Calculated properties

| formula | symmetry | system | method | result |
|---|---|---|---|---|
| PbSn4Se5 | I4/mmm | (100) slab, 8.5 Å film | r²SCAN | surface energy 0.19 J/m² |
| Au2AgSn | P-6m2 | (11-20) slab, 8.3 Å film | DFT-LDA | work function 4.63 eV |
| BaCO3 (barium carbonate) | Pnma | (001) slab, 13.3 Å film | HSE06@PBE | calculated band gap 4.94 eV |
| InGa2As3 | Imm2 | (100) slab, 8.2 Å film | GGA-PBE | electron affinity 3.94 eV |
| CaF2-type cobalt disilicide | - | neutral cobalt-on-silicon antisite defect, 24-atom cell, Si-rich | MACE-MPA-0 (machine-learned potential) | formation energy 2.53 eV |
| α-lead(II) oxide | P4/nmm | two-dimensional structure, 3 layers | DFT-LDA | electron affinity 2.88 eV |
| CuCr2Se4 | I41/amd | Ag substituting for Cu, 1 in 4 | GGA-PBE | density of states within about 0.4 eV of the Fermi level 0.344 states/eV per atom; spin polarisation near the Fermi level 62.57 %; net spin moment of the cell 20.82 μB; largest spin moment on one atom 2.784 μB |
| MgZnO2 | P3m1 | neutral interstitial fluorine atom, 36-atom cell, from the pure elements | SevenNet-0 (machine-learned potential) | formation energy -0.99 eV |